DFT results

We ran GGA-PBEsol on YCo2Au2As2 (Pm) and found that its magnetization M is 0.0 Bohr magnetons per atom.

We ran GGA-PBE on TiTaGeSi3(100) (C2) (4.3 Å film) and found that its DOS within ~0.2 eV of EF is 0.495 states/eV per atom.

When SnSe2 (P-3m1) is measured, the band gap is 1.03 eV (CdI2 type, single crystal, 77 K, indirect, forbidden transitions, phonon energy ignored, optical absorption edge). We ran HSEsol on 1T-SnSe2 (P-3m1) and found that its calculated energy gap is 0.9 eV.

When P substituting for C (next to 1 Hf and 3 Si) in HfSiC2 (P3m1) (8.33% P) is calculated with SCAN (remark: doubtful: the moment doesn't fit the electron count, so bands are partly filled on this k-mesh), the total spin moment ms of the cell is 0.562 μ_B and the maximum spin magnetic moment on a single atom is 0.084 μ_B.

When neutral antisite Bi on the Te sublattice (Bi_Te) (site 2 of 6) in a sheet of Bi3SbTe6 (20-atom cell) is calculated with r2SCAN+rVV10 (remark: doubtful: the moment doesn't fit the electron count, so bands are partly filled on this k-mesh), the total spin moment ms of the cell is 0.732 μ_B and the maximum spin magnetic moment on a single atom is 0.145 μ_B.

When a sheet of 1T-HfSe2 (P-3m1) (2 layers) is calculated with PET-OMat-S+D3(BJ) (machine-learned potential), the cleaving energy is 0.4 J m-2.

We ran GGA-PBEsol on a neutral N vacancy defect (Vac_N) in Mg2AlN2I (I-4m2) (30-atom cell) (remark: doubtful: the moment doesn't fit the electron count, so bands are partly filled on this k-mesh) and found that its calculated largest Eg near the Fermi energy is 1.051 eV and its calculated HOMO-LUMO gap is 0.000 eV.

We ran rSCAN on the (110) surface of NiCu5 (P4/mmm) (5.3 Å film) and found that its calculated energy gap is 0.0 eV.

When Pb substituting for Sc in Sc2AlN3 (Immm) (1 in 10) is calculated with GGA-PBE (remark: doubtful: it includes the strain energy of another functional's geometry), the substitution energy is 8.1 eV.

We ran PET-MAD-S 1.6 (machine-learned potential) on ordered In0.75Ga0.25P (Pm) and found that its average volume per atom is 24 Å³/atom.

When substitutional Ni on the Si site (Ni_Si) in C11b WSi2 (under -3.6% of biaxial strain in the (001) plane, 25% Ni) is calculated with GGA-PBE, the DOS within ~0.4 eV of EF is 0.790 states/eV per atom.

Experimentally, HfO2 (phase not stated) has an electron affinity of 2.5 eV. When polar orthorhombic HfO2(100) (Pca21) (5.2 Å film) is calculated with vdW-DF-cx, the electron affinity (EA) is 3.2 eV.

When the (110) surface of GeSe2 (I-42d) (8.5 Å film) is calculated with LDA (remark: doubtful: it includes the strain energy of another functional's geometry), the γ_surf is 0.6 J m-2.

We ran HSE06@PBE on a sheet of W2S3Se (Pm) (1 layer) (remark: doubtful) and found that its IP is 5.9 eV.

We ran GGA-PBE on HfNb3N4 (Imm2) and found that its calculated energy gap is 0.0 eV.

We ran r²SCAN on ordered In0.75Ga0.25As0.5P0.5 (Amm2) and found that its average volume per atom is 26 Å³/atom.